First-principles data

## ZrLa₂CaAs₄ (P2/m, No. 10)
r2SCAN+rVV10 results
Vzz(Ca): 0.29 ×10²¹ V/m²
EFG asymmetry parameter η at the Ca site: 0.65
size of the Ca NMR quadrupolar coupling CQ: 0.290 MHz
position of the highest-frequency peak in the calcium NQR spectrum: 0.059 MHz
Vzz(Zr): -3.63 ×10²¹ V/m²
EFG asymmetry parameter η at the Zr site: 0.24

## Cu₂SiSe₃ (Cmc2₁, No. 36)
r²SCAN results
Vzz(Cu): 2.58 ×10²¹ V/m²
EFG asymmetry parameter η at the Cu site: 0.21
size of the Cu NMR quadrupolar coupling CQ: 13.7 MHz
position of the highest-frequency peak in the copper NQR spectrum: 6.92 MHz
Vzz(Si): -2.98 ×10²¹ V/m²
EFG asymmetry parameter η at the Si site: 0.76

## Y6BiSe3S2 (C2/m)
r²SCAN results
Vzz(Bi): 4.43 ×10²¹ V/m²
EFG asymmetry parameter η at the Bi site: 0.04
size of the Bi NMR quadrupolar coupling CQ: 45.2 MHz
position of the highest-frequency peak in the bismuth NQR spectrum: 7.54 MHz
Vzz(S): -0.96 ×10²¹ V/m²
EFG asymmetry parameter η at the S site: 0.03

## LaNi2B (P6222)
r²SCAN results
Vzz(La): 7.56 ×10²¹ V/m²
EFG asymmetry parameter η at the La site: 0.08
size of the La NMR quadrupolar coupling CQ: 37.7 MHz
position of the highest-frequency peak in the lanthanum NQR spectrum: 8.07 MHz
Vzz(Ni): 5.72 ×10²¹ V/m²
EFG asymmetry parameter η at the Ni site: 0.59

## In₃MnRb₃Br₈ (R3̄m, No. 166)
r2SCAN+U+rVV10 results
Vzz(Rb): 3.11 ×10²¹ V/m²
EFG asymmetry parameter η at the Rb site: 0.84
size of the Rb NMR quadrupolar coupling CQ: 10.0 MHz
position of the highest-frequency peak in the rubidium NQR spectrum: 5.58 MHz
Vzz(Mn): 0.20 ×10²¹ V/m²
EFG asymmetry parameter η at the Mn site: 0.00

## RhLaGeO (P4/nmm, No. 129)
r²SCAN results
Vzz(La): 3.54 ×10²¹ V/m²
EFG asymmetry parameter η at the La site: 0.00
size of the La NMR quadrupolar coupling CQ: 17.6 MHz
position of the highest-frequency peak in the lanthanum NQR spectrum: 3.77 MHz
Vzz(Rh): 3.15 ×10²¹ V/m²
EFG asymmetry parameter η at the Rh site: 0.00

## La₂CaO₂ (I4/mmm, No. 139)
r2SCAN+rVV10 results
Vzz(Ca): -0.27 ×10²¹ V/m²
EFG asymmetry parameter η at the Ca site: 0.00
size of the Ca NMR quadrupolar coupling CQ: 0.267 MHz
position of the highest-frequency peak in the calcium NQR spectrum: 0.057 MHz
Vzz(La): 4.25 ×10²¹ V/m²
EFG asymmetry parameter η at the La site: 0.00

## La6CoIn2C (R-3)
r²SCAN results
Vzz(La): -11.5 ×10²¹ V/m²
EFG asymmetry parameter η at the La site: 0.28
size of the La NMR quadrupolar coupling CQ: 57.1 MHz
position of the highest-frequency peak in the lanthanum NQR spectrum: 12.1 MHz
Vzz(Co): -0.26 ×10²¹ V/m²
EFG asymmetry parameter η at the Co site: 0.01

## C₂H₁₆N₂Na₄O₁₆P₄Zn (P1̄, No. 2)
r2SCAN+rVV10 results
Vzz(Zn): 2.84 ×10²¹ V/m²
EFG asymmetry parameter η at the Zn site: 0.43
size of the Zn NMR quadrupolar coupling CQ: 8.37 MHz
position of the highest-frequency peak in the zinc NQR spectrum: 2.43 MHz
Vzz(C): 3.43 ×10²¹ V/m²
EFG asymmetry parameter η at the C site: 0.10

## Co₃ScSi₂ (P6/mmm, No. 191)
r²SCAN results
Vzz(Sc): 1.02 ×10²¹ V/m²
EFG asymmetry parameter η at the Sc site: 0.00
size of the Sc NMR quadrupolar coupling CQ: 5.43 MHz
position of the highest-frequency peak in the scandium NQR spectrum: 1.16 MHz
Vzz(Co): -2.06 ×10²¹ V/m²
EFG asymmetry parameter η at the Co site: 0.55

## GaZn₂PtSr (Imm2, No. 44)
r²SCAN results
Vzz(Sr): -2.30 ×10²¹ V/m²
EFG asymmetry parameter η at the Sr site: 0.33
size of the Sr NMR quadrupolar coupling CQ: 17.0 MHz
position of the highest-frequency peak in the strontium NQR spectrum: 2.81 MHz
Vzz(Ga): -2.49 ×10²¹ V/m²
EFG asymmetry parameter η at the Ga site: 0.54

## HfInCuTe₃ (P2₁/m, No. 11)
r2SCAN+rVV10 results
Vzz(Cu): 1.82 ×10²¹ V/m²
EFG asymmetry parameter η at the Cu site: 0.09
size of the Cu NMR quadrupolar coupling CQ: 9.68 MHz
position of the highest-frequency peak in the copper NQR spectrum: 4.85 MHz
Vzz(In): 3.84 ×10²¹ V/m²
EFG asymmetry parameter η at the In site: 0.04

## C₁₃H₁₀N₄O (P1̄, No. 2)
r2SCAN+rVV10 results
Vzz(O): -17.5 ×10²¹ V/m²
EFG asymmetry parameter η at the O site: 0.20
size of the O NMR quadrupolar coupling CQ: 10.9 MHz
position of the highest-frequency peak in the oxygen NQR spectrum: 3.23 MHz

## CsYInTe3 (P21/m)
r2SCAN+rVV10 results
Vzz(In): 0.64 ×10²¹ V/m²
EFG asymmetry parameter η at the In site: 0.88
size of the In NMR quadrupolar coupling CQ: 12.0 MHz
position of the highest-frequency peak in the indium NQR spectrum: 1.86 MHz

## HgCrCl3 (R-3)
r2SCAN+U+rVV10 results
Vzz(Cr): 0.22 ×10²¹ V/m²
EFG asymmetry parameter η at the Cr site: 0.00
size of the Cr NMR quadrupolar coupling CQ: 0.784 MHz
position of the highest-frequency peak in the chromium NQR spectrum: 0.392 MHz
Vzz(Cl): -12.9 ×10²¹ V/m²
EFG asymmetry parameter η at the Cl site: 0.25

## Ba3Y3ScTe8 (R-3m)
r2SCAN+rVV10 results
Vzz(Sc): -0.16 ×10²¹ V/m²
EFG asymmetry parameter η at the Sc site: 0.00
size of the Sc NMR quadrupolar coupling CQ: 0.860 MHz
position of the highest-frequency peak in the scandium NQR spectrum: 0.184 MHz

## Ca2LaGaO (P4/mmm)
r²SCAN results
Vzz(Ca): -2.93 ×10²¹ V/m²
EFG asymmetry parameter η at the Ca site: 0.32
size of the Ca NMR quadrupolar coupling CQ: 2.89 MHz
position of the highest-frequency peak in the calcium NQR spectrum: 0.613 MHz
Vzz(La): -3.91 ×10²¹ V/m²
EFG asymmetry parameter η at the La site: 0.00

## RaCaOsO6 (P312)
r²SCAN results
Vzz(Ra): -9.12 ×10²¹ V/m²
EFG asymmetry parameter η at the Ra site: 0.00
Vzz(Ca): 1.90 ×10²¹ V/m²
EFG asymmetry parameter η at the Ca site: 0.00
size of the Ca NMR quadrupolar coupling CQ: 1.88 MHz
position of the highest-frequency peak in the calcium NQR spectrum: 0.402 MHz

## Fe₂MgSr₄O₆S₂ (P4̄m2, No. 115)
r²SCAN results
Vzz(S): -4.60 ×10²¹ V/m²
EFG asymmetry parameter η at the S site: 0.30
size of the S NMR quadrupolar coupling CQ: 7.72 MHz
position of the highest-frequency peak in the sulfur NQR spectrum: 3.92 MHz

## In₄PtPd₃Sr₂ (P4̄m2, No. 115)
r²SCAN results
Vzz(Sr): 0.59 ×10²¹ V/m²
EFG asymmetry parameter η at the Sr site: 0.93
size of the Sr NMR quadrupolar coupling CQ: 4.33 MHz
position of the highest-frequency peak in the strontium NQR spectrum: 0.668 MHz

## Sc2RuInC (P4/mmm)
r²SCAN results
Vzz(C): -2.22 ×10²¹ V/m²
EFG asymmetry parameter η at the C site: 0.00

## RhNb₈Si₂Sb₄ (I4̄2m, No. 121)
r²SCAN results
Vzz(Si): 3.60 ×10²¹ V/m²
EFG asymmetry parameter η at the Si site: 0.21
Vzz(Sb): 6.78 ×10²¹ V/m²
EFG asymmetry parameter η at the Sb site: 0.44
size of the Sb NMR quadrupolar coupling CQ: 89.0 MHz
position of the highest-frequency peak in the antimony NQR spectrum: 25.8 MHz

## BaGa2Bi2 (I4/mmm)
r2SCAN+rVV10 results
Vzz(Ba): -6.47 ×10²¹ V/m²
EFG asymmetry parameter η at the Ba site: 0.00
size of the Ba NMR quadrupolar coupling CQ: 36.9 MHz
position of the highest-frequency peak in the barium NQR spectrum: 18.5 MHz
Vzz(Ga): -7.31 ×10²¹ V/m²
EFG asymmetry parameter η at the Ga site: 0.00

## Al₂SrO₄ (C2, No. 5)
r²SCAN results
Vzz(Sr): -8.60 ×10²¹ V/m²
EFG asymmetry parameter η at the Sr site: 0.45
size of the Sr NMR quadrupolar coupling CQ: 63.5 MHz
position of the highest-frequency peak in the strontium NQR spectrum: 10.4 MHz